Task: estimate the optB88-vdW//rev-vdW-DF2 result for the reaction Rh(C2H4)2(acac)(g) + 23/2 O3(g) → Rh(s) + 2 C2H4(g) + 5 CO2(g) + 23/2 O2(g) + 7/2 H2O(g) (acac: acetylacetonate) (remark: this method missed its lab check, putting depositions too far uphill).
Answer: reaction energy without zero-point or thermal corrections -38.96 eV, free energy of reaction, ΔG_r, at 200 °C and a partial pressure of 1 bar for each gas -45.52 eV, free energy of reaction, ΔG_r, at 300 °C and a partial pressure of 1 bar for each gas -46.90 eV and free energy of reaction, ΔG_r, at 400 °C and a partial pressure of 1 bar for each gas -48.24 eV

Q: What does optB88-vdW//rev-vdW-DF2 give for the reaction Mo(PhMe)2(g) + 28/3 O3(g) → Mo(s) + 14 CO2(g) + 8 H2(g) (remark: this method missed its lab check, putting depositions too far uphill)?
A: The reaction energy without zero-point or thermal corrections is -68.35 eV, the free energy of reaction, ΔG_r, at 200 °C and a partial pressure of 1 bar for each gas is -76.42 eV, the free energy of reaction, ΔG_r, at 300 °C and a partial pressure of 1 bar for each gas is -77.90 eV and the free energy of reaction, ΔG_r, at 400 °C and a partial pressure of 1 bar for each gas is -79.38 eV.

Q: What does RPBE//rev-vdW-DF2 give for the reaction Ru(CH2CHCHCH2)(PhEt)(g) + 8 H2O(g) → Ru(s) + PhEt(g) + 4 CO2(g) + 11 H2(g) (PhEt: ethylbenzene) (remark: this method missed its lab check, putting depositions too far uphill)?
A: The reaction energy without zero-point or thermal corrections is 1.94 eV, the free energy of reaction, ΔG_r, at 200 °C and a partial pressure of 1 bar for each gas is -3.72 eV, the free energy of reaction, ΔG_r, at 300 °C and a partial pressure of 1 bar for each gas is -4.50 eV and the free energy of reaction, ΔG_r, at 400 °C and a partial pressure of 1 bar for each gas is -5.30 eV.

Task: estimate the rev-vdW-DF2 result for the reaction 3 Ir(acac)(CO)2(g) + 5/2 Si2H6(g) → Ir3Si5(s) + 3 CH3C(O)CHCCH2(g) + 3/2 CO2(g) + 9/2 CO(g) + 15/2 H2(g) + 3/2 H2O(g) (acac: acetylacetonate) (remark: this method missed its lab check, putting depositions too far uphill).
Answer: reaction energy without zero-point or thermal corrections 1.88 eV, free energy of reaction, ΔG_r, at 200 °C and a partial pressure of 1 bar for each gas -6.83 eV, free energy of reaction, ΔG_r, at 300 °C and a partial pressure of 1 bar for each gas -8.45 eV and free energy of reaction, ΔG_r, at 400 °C and a partial pressure of 1 bar for each gas -10.08 eV

Task: estimate the RPBE//rev-vdW-DF2 result for the reaction 5 MoF6(g) + 13 SiH3CH3(g) → Mo5Si3(s) + 10 SiF3CH3(g) + 39/2 H2(g) + 3 CH3(g) (remark: this method missed its lab check, putting depositions too far uphill).
Answer: reaction energy without zero-point or thermal corrections -28.23 eV, free energy of reaction, ΔG_r, at 200 °C and a partial pressure of 1 bar for each gas -36.68 eV, free energy of reaction, ΔG_r, at 300 °C and a partial pressure of 1 bar for each gas -38.26 eV and free energy of reaction, ΔG_r, at 400 °C and a partial pressure of 1 bar for each gas -39.88 eV

Q: What does r²SCAN+rVV10//rev-vdW-DF2 give for the reaction Co(tmeda)Cl2(g) + Si3H8(g) → CoSi2(s) + tmeda(g) + SiCl2(g) + 4 H2(g) (tmeda: tetramethylethylenediamine) (remark: this method missed its lab check, putting depositions too far uphill)?
A: The reaction energy without zero-point or thermal corrections is -0.25 eV, the free energy of reaction, ΔG_r, at 200 °C and a partial pressure of 1 bar for each gas is -2.61 eV, the free energy of reaction, ΔG_r, at 300 °C and a partial pressure of 1 bar for each gas is -3.04 eV and the free energy of reaction, ΔG_r, at 400 °C and a partial pressure of 1 bar for each gas is -3.47 eV.

Task: estimate the optB88-vdW//rev-vdW-DF2 result for the reaction TaBr5(g) + 9 SiH2I2(g) → TaSi2(s) + 9/2 SiI4(g) + 5/2 SiBr2(g) + 9 H2(g) (remark: this method missed its lab check, putting depositions too far uphill).
Answer: reaction energy without zero-point or thermal corrections 2.20 eV, free energy of reaction, ΔG_r, at 200 °C and a partial pressure of 1 bar for each gas -0.87 eV, free energy of reaction, ΔG_r, at 300 °C and a partial pressure of 1 bar for each gas -1.43 eV and free energy of reaction, ΔG_r, at 400 °C and a partial pressure of 1 bar for each gas -2.01 eV

Q: What does r²SCAN+rVV10//rev-vdW-DF2 give for the reaction Ir(MeCp)(cod)(g) + 127/8 O2(g) → Ir(s) + 14 CO2(g) + 23/4 H2(g) + 15/4 H2O(g) (cod: 1,5-cyclooctadiene) (remark: this method missed its lab check, putting depositions too far uphill)?
A: The reaction energy without zero-point or thermal corrections is -62.91 eV, the free energy of reaction, ΔG_r, at 200 °C and a partial pressure of 1 bar for each gas is -67.42 eV, the free energy of reaction, ΔG_r, at 300 °C and a partial pressure of 1 bar for each gas is -68.22 eV and the free energy of reaction, ΔG_r, at 400 °C and a partial pressure of 1 bar for each gas is -69.05 eV.

Q: What does r²SCAN+rVV10//rev-vdW-DF2 give for the reaction Ni(acac)2(g) + 2 Al(CH3)3(g) → Ni(s) + 2 Al(acac)(CH3)2(g) + C2H2(g) + 2 H2(g) (acac: acetylacetonate) (remark: this method missed its lab check, putting depositions too far uphill)?
A: The reaction energy without zero-point or thermal corrections is -1.12 eV, the free energy of reaction, ΔG_r, at 200 °C and a partial pressure of 1 bar for each gas is -2.45 eV, the free energy of reaction, ΔG_r, at 300 °C and a partial pressure of 1 bar for each gas is -2.65 eV and the free energy of reaction, ΔG_r, at 400 °C and a partial pressure of 1 bar for each gas is -2.87 eV.

Task: estimate the rev-vdW-DF2 result for the reaction Ru(tmm)(CO)3(g) + 6 Al(CH3)3(g) → RuAl6(s) + CH3CCH(g) + 1/2 C2H2(g) + 3 CO(g) + 1/2 H2(g) + 18 CH3(g) (tmm: trimethylenemethane) (remark: this method missed its lab check, putting depositions too far uphill).
Answer: reaction energy without zero-point or thermal corrections 35.07 eV, free energy of reaction, ΔG_r, at 200 °C and a partial pressure of 1 bar for each gas 22.87 eV, free energy of reaction, ΔG_r, at 300 °C and a partial pressure of 1 bar for each gas 20.71 eV and free energy of reaction, ΔG_r, at 400 °C and a partial pressure of 1 bar for each gas 18.58 eV

Q: What does RPBE//rev-vdW-DF2 give for the reaction CoH(PF3)4(g) + 2 Al(CH3)2Cl(g) → CoAl(s) + Al(CH3)Cl2(g) + 4 PF3(g) + 2 CH3(g) + CH4(g) (remark: this method missed its lab check, putting depositions too far uphill)?
A: The reaction energy without zero-point or thermal corrections is 3.14 eV, the free energy of reaction, ΔG_r, at 200 °C and a partial pressure of 1 bar for each gas is -0.60 eV, the free energy of reaction, ΔG_r, at 300 °C and a partial pressure of 1 bar for each gas is -1.30 eV and the free energy of reaction, ΔG_r, at 400 °C and a partial pressure of 1 bar for each gas is -1.99 eV.

Q: What does rev-vdW-DF2 give for the reaction 1/2 [RhCl(CO)2]2(g) + 3/2 [Al(CH3)2Cl]2(g) + 2 H2(g) → RhAl(s) + 2 Al(CH3)Cl2(g) + 2 CO(g) + 4 CH4(g) (remark: this method missed its lab check, putting depositions too far uphill)?
A: The reaction energy without zero-point or thermal corrections is -2.12 eV, the free energy of reaction, ΔG_r, at 200 °C and a partial pressure of 1 bar for each gas is -4.57 eV, the free energy of reaction, ΔG_r, at 300 °C and a partial pressure of 1 bar for each gas is -5.10 eV and the free energy of reaction, ΔG_r, at 400 °C and a partial pressure of 1 bar for each gas is -5.60 eV.

Q: What does r²SCAN+rVV10//rev-vdW-DF2 give for the reaction 7/3 Al(CH3)3(g) + TiF4(g) → TiAl(s) + 4/3 AlF3(g) + 7/2 C2H6(g) (remark: this method missed its lab check, putting depositions too far uphill)?
A: The reaction energy without zero-point or thermal corrections is -2.30 eV, the free energy of reaction, ΔG_r, at 200 °C and a partial pressure of 1 bar for each gas is -2.16 eV, the free energy of reaction, ΔG_r, at 300 °C and a partial pressure of 1 bar for each gas is -2.18 eV and the free energy of reaction, ΔG_r, at 400 °C and a partial pressure of 1 bar for each gas is -2.19 eV.

Task: estimate the optB88-vdW//rev-vdW-DF2 result for the overall reaction TiCl4(g) + 4 SiH4(g) = TiSi2(s) + 2 SiCl2(g) + 8 H2(g) (remark: this method missed its lab check, putting depositions too far uphill).
Answer: reaction energy without zero-point or thermal corrections 2.87 eV, free energy of reaction, ΔG_r, at 200 °C and a partial pressure of 1 bar for each gas -0.21 eV, free energy of reaction, ΔG_r, at 300 °C and a partial pressure of 1 bar for each gas -0.78 eV and free energy of reaction, ΔG_r, at 400 °C and a partial pressure of 1 bar for each gas -1.37 eV

Task: estimate the rev-vdW-DF2 result for the reaction 5/4 Mo3Si(s) + SiH4(g) → 3/4 Mo5Si3(s) + 2 H2(g) (remark: not checked against measurements).
Answer: reaction energy without zero-point or thermal corrections -0.94 eV, free energy of reaction, ΔG_r, at 200 °C and a partial pressure of 1 bar for each gas -1.47 eV, free energy of reaction, ΔG_r, at 300 °C and a partial pressure of 1 bar for each gas -1.57 eV and free energy of reaction, ΔG_r, at 400 °C and a partial pressure of 1 bar for each gas -1.67 eV

Task: estimate the rev-vdW-DF2 result for the reaction 2 RuCp2(g) + 3 SiH4(g) → Ru2Si3(s) + 2 CpH(g) + 5 C2H4(g) (remark: this method missed its lab check, putting depositions too far uphill).
Answer: reaction energy without zero-point or thermal corrections -3.77 eV, free energy of reaction, ΔG_r, at 200 °C and a partial pressure of 1 bar for each gas -5.06 eV, free energy of reaction, ΔG_r, at 300 °C and a partial pressure of 1 bar for each gas -5.47 eV and free energy of reaction, ΔG_r, at 400 °C and a partial pressure of 1 bar for each gas -5.86 eV

Q: What does rev-vdW-DF2 give for the reaction Ni(dmap)2(g) + 2 SiH3N(CH3)2(g) → NiSi2(s) + CH3N(CH3)CH2C(CH3)O(g) + CH3CHCH2(g) + 3 CH3NCH2(g) + 4 H2(g) + H2O(g) (dmap: 1-dimethylamino-2-propoxide) (remark: this method missed its lab check, putting depositions too far uphill)?
A: The reaction energy without zero-point or thermal corrections is 3.08 eV, the free energy of reaction, ΔG_r, at 200 °C and a partial pressure of 1 bar for each gas is -2.81 eV, the free energy of reaction, ΔG_r, at 300 °C and a partial pressure of 1 bar for each gas is -3.88 eV and the free energy of reaction, ΔG_r, at 400 °C and a partial pressure of 1 bar for each gas is -4.95 eV.